Simulation summary

[DFT-r2SCAN] orthorhombic GaHf4N2PbTl (space group Pmn21): formation energy per atom = -0.94 eV atom⁻¹